r2SCAN run on CuHg2InS4 in No. 31 finished: ΔEf = -0.42 eV atom⁻¹
r2SCAN run on (100) Fe2Ga3Mn surface in No. 123 finished: WF = 4.10 eV
r2SCAN+rVV10 run on half-Heusler RhSnTa finished: ΔEf = -0.53 eV atom⁻¹
r2SCAN+rVV10 run on P4Pr6Si in No. 63 (remark: 4f moments left out; the magnetic order is undecided) finished: largest atomic magnetic moment = 0.08 μ_B, volume magnetization μ0M = 0.03 T, absolute DOS spin polarization at EF = 3 %
DD-RSH-CAM, as a correction to r2SCAN run on CaAlSiN3 in P21, (100) surface (remark: about 0.3 eV more on a face of like energy) finished: ionisation energy of the most stable surface (DD-RSH-CAM) = 4.82 eV, electron affinity χ calculated with DD-RSH-CAM = -0.95 eV
r2SCAN run on CuLiO4Sn in No. 12 (remark: the crystal is unstable) finished: decomposition energy per O2 released = -0.90 eV per molecule
r2SCAN+rVV10, harmonic run on AgAl5O8 in No. 216 finished: lowest zone-centre optical mode frequency calculated with r2SCAN (negative if imaginary) = 141 cm^-1, frequency of the top phonon branch at Γ at the r2SCAN level, ignoring LO-TO splitting = 895 cm^-1, lowest r2SCAN phonon frequency at zone-boundary points q = G/2 (negative if imaginary) = 29 cm^-1, most negative vibrational frequency with the r2SCAN meta-GGA (0 if all frequencies are real) = 0 cm^-1, maximum phonon frequency (r2SCAN) = 895 cm^-1, mean vibrational frequency from the r²SCAN functional = 447 cm^-1
r2SCAN run on Ta4SiC2 in Cmcm, dilute P solute finished: solution energy of P = -0.58 eV, phosphorus solution energy E_sol at saturation = 0.54 eV, volume change per P solute atom = -1.5 Å^3
r2SCAN run on Mo7W24Zr in No. 225 finished: G-modulus = 147 GPa, modulus of elasticity in tension = 379 GPa
r2SCAN run on TbRu4P12 in Im-3 finished: ΔEf = -0.73 eV atom⁻¹
r2SCAN run on (11-26) Bi8Pd8PtY7 surface in No. 160 finished: surface energy per unit area = 1.00 J m-2
r2SCAN run on P6Pb2Pd21 in No. 225 finished: V/N = 15.3 Å3/atom